DFT results

Formula	Symmetry	System	Theory	Result	observed
NaMoTl2F6	#225	(111) plane strained biaxially by +2%, remaining dimensions unchanged	r²SCAN	largest spin moment on one atom 1.980 μB; energy relative to the unstrained cell 4.110 meV/atom; mean in-plane stress, positive in tension 1.953 GPa	-
CrCl3	#167	-	mTASK	largest spin moment on one atom 3.252 μB	CrCl3 (vacancy-ordered CdCl2 type): ordered moment 3 μB (for Cr)
EuMnSbF	#59	-	N12	largest spin moment on one atom 6.630 μB	-
UNBr	#129	-	PBEsol+SOC	largest spin moment on one atom 1.538 μB; largest orbital moment on one atom, in size 1.537 μB	-
InGeCrF6	#143	under uniaxial strain of +1.5% in the [11-20] direction, other dimensions fixed	LDA	largest spin moment on one atom 2.699 μB	-
MgVO3	Cmcm	+1.6% biaxial strain in the (100) plane, other dimensions held	PBEsol	largest spin moment on one atom 0.761 μB; energy relative to the unstrained cell 6.303 meV/atom; mean in-plane stress, positive in tension 4.402 GPa	-
SrNi2F6	P-31m	-	AK13	largest spin moment on one atom 1.764 μB	-
Ba2FeO2F2	#139	keeping the Sr2FeO2F2 lattice	HSE03	largest spin moment on one atom 3.548 μB	-